DFT results

r²SCAN run on tetragonal RuCu4 [I4/mmm, No. 139] finished: DOS near E_F (about ±0.2 eV) = 0.654 states/eV per atom, ħω_p (directional average) = 6.400 eV, free-carrier plasma energy in the ab plane = 7.095 eV, unscreened plasma frequency along c = 4.710 eV, direction-averaged resistivity scaling figure of merit (ρ_0λ) = 7.267 10⁻¹⁶ Ω m², ab-plane ρ × λ = 6.008 10⁻¹⁶ Ω m²
GGA-PBEsol run on tetragonal CaRuZn2 [P4/mmm, No. 123] finished: B_0 = 90 GPa